Task: estimate the r²SCAN ΔSCF on r²SCAN+rVV10 geometries result for a surface Ta atom (bonded to H and 10 Ta; level with the adsorbate-free surface's top heavy atom; one of 2 alike) beside the adsorbed product of the step SiH4 → SiH3* + H* on bare Ta(110) (coverage 0.81 per nm²) (remark: its lab check passed, but had no case like this; the product may have lower forms).
Answer: Ta 4f7/2 BE (vs. EF, one-point calibration to experiment) 21.89 eV, EB(Ta 4f7/2) − EB(substrate Ta 4f7/2) 0.32 eV, initial-state contribution to the substrate-referenced tantalum 4f7/2 binding-energy shift 0.40 eV and final-state component of the Ta 4f7/2 CLS (referenced to the substrate line) -0.08 eV

Task: estimate the r²SCAN ΔSCF on r²SCAN+rVV10 geometries result for a surface Ta atom (bonded to 5 N, and to N of the adsorbate; 0.5 Å below the adsorbate-free surface's top heavy atom; one of 2 alike) beside intact adsorbed Sn(NMe2)4 on distorted cubic TaN(100) without adsorbates (0.65 nm⁻² coverage) (remark: its lab check passed, but had no case like this; the thin slab distorts; the surface is metastable, as it has a lower form; the slab is probably too thin, so it may be 0.4 eV off; its calibration, in a metal, may not carry over; at best metastable, as a reacted form is lower).
Answer: Ta 4f7/2 BE (vs. EF, one-point calibration to experiment) 23.90 eV